Calculated properties

gaseous PH2(OiPr) (name: isopropoxyphosphine) was studied in G0W0@ωB97X-D3(BJ)//ωB97X-D3(BJ) (remark: not checked against measurements), where its ionization energy of occupied level 12, counted from the highest, degenerate levels grouped equals 20.8 eV, its ionization energy of occupied level 13, counted from the highest, degenerate levels grouped equals 22.8 eV, its ionization energy of occupied level 14, counted from the highest, degenerate levels grouped equals 25.1 eV and its ionization energy of occupied level 15, counted from the highest, degenerate levels grouped equals 31.6 eV. Within G0W0@ωB97X-D3(BJ)//ωB97X-D3(BJ), gaseous B(OEt)3 (name: triethoxyborane (TEB)) (remark: not checked against measurements) is found to have an ionization energy of occupied level 12, counted from the highest, degenerate levels grouped of 20.7 eV, an ionization energy of occupied level 13, counted from the highest, degenerate levels grouped of 24.2 eV, an ionization energy of occupied level 14, counted from the highest, degenerate levels grouped of 31.0 eV and an ionization energy of occupied level 15, counted from the highest, degenerate levels grouped of 32.2 eV.